First-principles data

Ti6NbN7 [R-3] was studied in r2SCAN, where its magnetic moment equals 0.00 μB/atom.